Computed values

formula; case; functional; remark; lowest removal energy found among the sites, with any ligands supplied by the surface [eV]
(10-10) surface of GaN, capped with one F per top-layer Ga and one H per top-layer N, after removal of 6.1 N per nm² with 3 F put in place of each; removal of one surface atom as GaF3(g), 0.99 nm² surface cell; r2SCAN+rVV10; "not checked against measurements; an upper bound"; 3.02
clean 4H-SiC(11-20) after uptake of 14.9 HCl/nm²; removal of one surface atom as SiCl4(g), 1.07 nm² surface cell; HSE06//r2SCAN+rVV10; "not checked against measurements; a rebuilt layer, which a real surface needn't reach; an upper bound"; 3.38
Ge(110) with one H on every top Ge atom after H→Br exchange of 2.2 per nm²; removal of one surface atom as GeBr(g), 1.36 nm² surface cell; r2SCAN+rVV10; "not checked against measurements; an upper bound"; 4.62
rearranged form of fluorinated monoclinic HfO2(-111), with F, after adsorbing 6.1 HF per nm²; removal of one surface atom as H2O(g), 1.31 nm² cell; HSE06//r2SCAN+rVV10; "not checked against measurements; a rebuilt layer, which a real surface needn't reach; an upper bound"; 1.02
SrO-ended tetragonal SrTiO3(001) after HF adsorption at 2.5 per nm² on the bare surface; removal of one surface atom as H2O(g), 1.21 nm² surface cell; HSE06//r2SCAN+rVV10; "not checked against measurements; an upper bound"; 1.59
diamond(100)-(2×1), with one H on each dimer atom, after replacing 7.9 H per nm² by F; removal of one surface atom as CF(g), 1.01 nm² cell; RPBE//r2SCAN+rVV10; "not checked against measurements; an upper bound"; 8.25
rearranged form of amorphous SiO2 with OH, after adsorbing 5.5 HF per nm²; removal of one surface atom as SiF4(g), 1.45 nm² cell; RPBE//r2SCAN+rVV10; "not checked against measurements; a rebuilt layer, which a real surface needn't reach; an upper bound; one patch of a glass that a learned potential made"; 1.30
Cl-substituted OH/Si(111) (one OH atop each outermost Si, 7.8 OH per nm² replaced); removal of one surface atom as SiCl4(g), 1.15 nm² surface cell; r2SCAN+rVV10; "not checked against measurements; an upper bound"; 6.40
fluorinated m-ZrO2(001) [7.5 bridging F nm⁻², 5.6 O nm⁻² → 2 F each]; removal of one surface atom as ZrF4(g), 1.07 nm² surface cell; r2SCAN+rVV10; "not checked against measurements; an upper bound"; 3.69
initially bare Au(111), after adsorbing 10.3 Cl per nm²; removal of one surface atom as AuCl2(g), 0.87 nm² cell; RPBE//r2SCAN+rVV10; "not checked against measurements; a rebuilt layer, which a real surface needn't reach; an upper bound"; 0.79
Br-adsorbed Pd(111) (θ = 5.1 Br/nm², initially adsorbate-free surface); removal of one surface atom as PdBr2(g), 0.79 nm² surface cell; r2SCAN+rVV10; "not checked against measurements; an upper bound; its electronic state is in doubt; r2SCAN+rVV10's magnetism here may be an artefact"; 6.23
GaAs(110) slab, initially bare, with O surface coverage of 26.6 atoms per square nanometre; removal of one surface atom as Ga(g), 1.35 nm² surface cell; r2SCAN+rVV10; "not checked against measurements; a rebuilt layer, which a real surface needn't reach; an upper bound"; 6.98
initially bare Si0.5Ge0.5(100), with buckled dimers (p(2×2)), after adsorbing 9.8 O per nm²; removal of one surface atom as Ge(g), 1.23 nm² cell; r2SCAN+rVV10; "not checked against measurements; a rebuilt layer, which a real surface needn't reach; an upper bound; one random arrangement of the alloy"; 6.48
initially bare NbN(100), after replacing 5.2 N per nm² by 3 Cl each; removal of one surface atom as NbCl(g), 0.78 nm² cell; r2SCAN+rVV10; "not checked against measurements; a rebuilt layer, which a real surface needn't reach; an upper bound; the slab may be too thin"; 5.08